AlGe2TaO6 (Fm-3m) (at 2 GPa) was studied in LDA, where its atomic volume equals 11 Å³ per atom.
Within GGA-PBEsol, KTlCr2F6 (Fm-3m) (+1% biaxial strain in the (001) plane) is found to have an atomic volume of 14 Å³ per atom.
Within r²SCAN, Sc3YIn4N8 (No. 156) is found to have a ρ of 5.355 g/cm³, a mean distance to the closest neighbouring atom of 2.140 angstrom, a lattice parameter along the a axis of 3.604 angstrom, a unit-cell edge length c of 21.91 angstrom and a ⟨d⟩ from the Y site to its 4 NNs of 2.225 angstrom.
As measured, ZrSiO4 (zircon, I41/amd) has a formation enthalpy of -2033.4 kJ/mol (298 K). Within GGA-PBEsol, ZrSiO4 (No. 31) is found to have a formation enthalpy of -3.0 eV per atom.
Hf3Te4 (No. 166) (-0.75% biaxial strain in the (0001) plane) was studied in PBE+D3(BJ), where its lattice parameter along the a axis equals 3.714 angstrom, its unit-cell edge length c equals 46.64 angstrom, its ρ equals 9.350 g/cm³, its mean distance to the closest neighbouring atom equals 2.837 angstrom, its shortest Hf–neighbor distance in the first coordination shell equals 2.831 angstrom and its largest Hf–ligand distance in the first coordination shell equals 3.175 angstrom.
Within TPSS, Ag2TaNbO6 (R3) (remark: doubtful: it includes the strain energy of another functional's geometry) is found to have a formation enthalpy of -1.9 eV per atom.
ZrFe2BaO6 (No. 146) was studied in CHGNet 0.3.0 (machine-learned potential), where its lowest zone-center optical phonon frequency (negative if imaginary) equals 101.1 cm^-1.
L12 Ir3Nb was studied in PET-OMat-S (machine-learned potential), where its formation enthalpy equals -0.6 eV per atom.